Calculated properties

r2SCAN+rVV10 run on vacancy-compensated Y-doped Pca2₁ ZrO2, Y on 6.25% of cation sites and vacancies on 1.56% of O sites, biaxially strained (+2%) (111) film, single Zr30Y2O63 SQS, coherent polarization reversal, O-crossing path through Pbcm (cation planes traversed) finished: average volume per cation in the transition-state structure = 34.48 Å^3, calculated band gap (at the transition state) = 3.76 eV
r2SCAN+rVV10 run on antipolar orthorhombic (Pbca) HfO2 with Zr on 75% of the cation sites, with the dopants filling adjacent cation planes in turn, normal to the polar phase's c axis, no applied stress or strain, modeled with a Zr24Hf8O64 cell finished: unit-cell volume per cation site = 33.45 Å^3
r2SCAN+rVV10 run on tetragonal (P42/nmc) phase of ZrO2 doped with Ba on 3.12% of cation sites, with 1.56% of the O sites vacant for charge compensation, epitaxially strained to the (111) plane of the polar phase at +1% biaxial strain, in its own lowest-energy orientation, single Zr31BaO63 SQS (remark: the tetragonal cell is distorted, and is tetragonal only on average) finished: unit-cell volume per cation site = 34.28 Å^3, in-plane film stress, averaged over the two in-plane directions (tensile > 0) = 1.5 GPa
r2SCAN+rVV10 run on vacancy-compensated Ba-doped Pca2₁ HfO2, Ba on 3.12% of cation sites and vacancies on 1.56% of O sites, biaxially strained (-2%) (111) film, single Hf31BaO63 SQS, coherent polarization reversal, O-crossing path through Pbcm (cation planes traversed) finished: average volume per cation in the transition-state structure = 32.25 Å^3, calculated band gap (at the transition state) = 4.15 eV
r2SCAN+rVV10 run on wurtzite GaN with Sc on 33.3% of the cation sites, with the dopants filling whole columns along c, stress-free, Ga32Sc16N48 cell, lowest unconstrained path found for polarization reversal in 48 formula units finished: average volume per cation in the transition-state structure = 24.97 Å^3, c/a ratio at the saddle point = 1.594, calculated band gap (at the transition state) = 2.57 eV
r2SCAN+rVV10 run on polar orthorhombic ZrO2 containing Sn on 3.12% of cation sites and uncompensated V_O on 3.12% of O sites, no applied stress, one quasirandom Zr31SnO62 supercell, single-domain homogeneous reversal, Pbcm-mediated, O crossing from one side of the cation planes to the other finished: average volume per cation in the transition-state structure = 32.97 Å^3, calculated band gap (at the transition state) = 1.79 eV
r2SCAN+rVV10 run on Zn-Ti co-doped wurtzite Al0.67Sc0.33N with 8.33% Zn and 8.33% Ti on the cation sites, no applied stress, one SQS realization with cell contents Al24Sc16Ti4Zn4N48 finished: unit-cell volume per cation site = 23.49 Å^3, c/a = 1.503, average internal parameter u = 0.4007
r2SCAN+rVV10 run on tetragonal P42/nmc Hf0.5Zr0.5O2 with Sc substituting 6.25% of the cation sites and F substituting 3.12% of the anion sites, no applied stress, one SQS realization with cell contents Hf15Zr15Sc2O62F2 finished: unit-cell volume per cation site = 33.35 Å^3
r2SCAN+rVV10 run on vacancy-compensated Mg-doped Pca2₁ ZrO2, Mg on 3.12% of cation sites and vacancies on 1.56% of O sites, biaxially strained (-1%) (001) film, single Zr31MgO63 SQS, coherent polarization reversal through the tetragonal structure finished: average volume per cation in the transition-state structure = 33.41 Å^3, calculated band gap (at the transition state) = 4.33 eV
r2SCAN+rVV10 run on wurtzite GaN with Zn on 33.3% of the cation sites and Ta on 16.7% of the cation sites, stress-free, one quasi-random Ga24Zn16Ta8N48 cell finished: unit-cell volume per cation site = 23.94 Å^3, c/a = 1.598, average internal parameter u = 0.3814
r2SCAN+rVV10 run on tetragonal (P42/nmc) HfO2 with Sc on 18.8% of the cation sites and compensating vacancies on 4.69% of the O sites, stress-free, one quasi-random Hf26Sc6O61 cell (remark: the tetragonal cell is distorted, and is tetragonal only on average; nearer to cubic than to tetragonal) finished: unit-cell volume per cation site = 32.57 Å^3
r2SCAN+rVV10 run on wurtzite GaN with Nd on 4.17% of the cation sites, stress-free, one quasi-random Ga46Nd2N48 cell finished: unit-cell volume per cation site = 23.22 Å^3, c/a = 1.625, average internal parameter u = 0.3773
r2SCAN+rVV10 run on zinc blende Al0.67Sc0.33N with Be on 8.33% of the cation sites and O on 8.33% of the anion sites, stress-free, one quasi-random Al28Sc16Be4N44O4 cell finished: unit-cell volume per cation site = 22.89 Å^3
r2SCAN+rVV10 run on germanium-doped Hf0.5Zr0.5O2, antipolar orthorhombic phase (Pbca), dopant concentration 6.25% of cation sites, epitaxially strained to the (001) plane of the polar phase at +1% biaxial strain, in its own lowest-energy orientation, single Hf15Zr15Ge2O64 SQS finished: unit-cell volume per cation site = 33.43 Å^3, in-plane film stress, averaged over the two in-plane directions (tensile > 0) = 5.4 GPa
r2SCAN+rVV10 run on vacancy-compensated Sc-doped Pca2₁ Hf0.5Zr0.5O2, Sc on 6.25% of cation sites and vacancies on 1.56% of O sites, biaxially strained (-1%) (111) film, single Hf15Zr15Sc2O63 SQS, coherent polarization reversal, O-crossing path through Pbcm (cation planes traversed) finished: average volume per cation in the transition-state structure = 32.63 Å^3, calculated band gap (at the transition state) = 3.81 eV
r2SCAN+rVV10 run on NaCl-type Al0.83Sc0.17N with Gd substituting 4.17% of the cations, no applied stress, one SQS realization with cell contents Al38Sc8Gd2N48 finished: unit-cell volume per cation site = 18.30 Å^3
r2SCAN+rVV10 run on Mg-Zr co-doped wurtzite AlN with 12.5% Mg and 12.5% Zr on the cation sites, no applied stress, one SQS realization with cell contents Al36Mg6Zr6N48 finished: unit-cell volume per cation site = 22.38 Å^3, c/a = 1.556, average internal parameter u = 0.3905
r2SCAN+rVV10 run on zinc-blende Al0.75Sc0.25N co-doped with 8.33% Zn on the cation sublattice and 8.33% O on the anion sublattice, no applied stress, one SQS realization with cell contents Al32Sc12Zn4N44O4 finished: unit-cell volume per cation site = 22.82 Å^3
r2SCAN+rVV10 run on antipolar orthorhombic Hf0.5Zr0.5O2 (space group Pbca) in which yttrium and gadolinium substitute for 3.12% and 3.12% of the cations, respectively, and 1.56% of the oxygen sites are left empty to compensate, no applied stress, one SQS realization with cell contents Hf15Zr15YGdO63 finished: unit-cell volume per cation site = 33.66 Å^3
r2SCAN+rVV10 run on Hf0.5Zr0.5O2:(In,Ta) in the polar Pca2₁ phase, on 3.12% and 3.12% of cation sites respectively, no applied stress, one SQS realization with cell contents Hf15Zr15InTaO64 finished: unit-cell volume per cation site = 33.47 Å^3, average polar distortion amplitude per anion, measured from the fluorite positions = 0.287 Å
r2SCAN+rVV10 run on vacancy-compensated Al-doped Pca2₁ HfO2, Al on 6.25% of cation sites and vacancies on 1.56% of O sites, biaxially strained (+2%) (001) film, single Hf30Al2O63 SQS, coherent polarization reversal, O-crossing path through Pbcm (cation planes traversed) finished: average volume per cation in the transition-state structure = 32.81 Å^3, calculated band gap (at the transition state) = 3.87 eV
r2SCAN+rVV10 run on tetragonal (P42/nmc) phase of Hf0.5Zr0.5O2 doped with Cd on 9.38% of cation sites, with 4.69% of the O sites vacant for charge compensation, no applied stress, one SQS realization with cell contents Zr15Hf14Cd3O61 (remark: the tetragonal cell is distorted, and is tetragonal only on average) finished: unit-cell volume per cation site = 33.40 Å^3
r2SCAN+rVV10 run on charge-compensated Sr-doped HfO2, space group Pbcn (No. 60), 3.12% cation-site doping, 1.56% of O sites vacant, epitaxially strained to the (001) plane of the polar phase at -2% biaxial strain, in its own lowest-energy orientation, single Hf31SrO63 SQS finished: unit-cell volume per cation site = 35.94 Å^3, in-plane film stress, averaged over the two in-plane directions (tensile > 0) = -3.0 GPa
r2SCAN+rVV10 run on monoclinic (P21/c) Hf0.5Zr0.5O2 with Ba on 3.12% of the cation sites and compensating vacancies on 1.56% of the O sites, clamped to the polar phase's (001) plane at -1% biaxial strain, in its own lowest orientation, one quasi-random Zr16Hf15BaO63 cell finished: unit-cell volume per cation site = 34.26 Å^3, in-plane film stress, averaged over the two in-plane directions (tensile > 0) = -4.8 GPa